DFT results

Ag₂F₄Pd, thin (010)-oriented layer, film thickness ~9 Å, plane indexed on the ordered lattice, H replacing the outermost F atoms / HSEsol / CBM depth below vacuum: 4.37 eV